| Crystal | Space group | Theory | Energy above competing phases [meV/atom] |
|---|---|---|---|
| LuSF | Pnma, orthorhombic | DFT-r2SCAN | 24 |